With DD-r2SCAN, we obtain for interstitial Ge in zinc-blende GaP (space group F-43m) (in the lowest form on its migration path) (remark: a rival form or path lies close; not checked against measurements) an Ω<sub>rel</sub> at q = 0 of 26.3 Å^3. With r2SCAN+rVV10 with HSE06 band edges + a hydrogenic model with r2SCAN's band mass, we obtain for substitutional zinc on the bismuth site (Zn<sub>Bi</sub>) in α-bismuth selenide (remark: spin-orbit coupling matters here, and is left out; this method missed its lab check) a charge-state transition level (1-/0) referenced to the VBM of 0.00 eV and a charge-state transition level (1-/0) under the CBM of 0.81 eV. Calculations on vacancy-mediated migration of niobium in TiSi (titanium monosilicide) (space group Pnma) (on the Ti site, paired with a V_Ti, axes b < c < a, rich limits from the pure elements or spontaneous vacancy formation, competing phases ignored) with DFT-r2SCAN (remark: this method missed its lab check; diffusion in real samples may be far faster) yield a diffusion activation energy at the equilibrium vacancy concentration under Ti-rich conditions of 7.23 eV and a diffusion activation energy at the equilibrium vacancy concentration under Si-rich conditions of 5.62 eV. With rev-vdW-DF2, we obtain for the reaction CH3CCHC* → CH2CCHC* + H* on Rh(100) a breaking C-H bond distance at the TS of 1.57 angstrom, a ν‡ (magnitude of the imaginary frequency, fixed slab) of 850 cm-1, a Q<sub>ads</sub>^TS (Bader, net) of -0.46 e and a zero-point energy contribution to the forward activation barrier of -0.16 eV.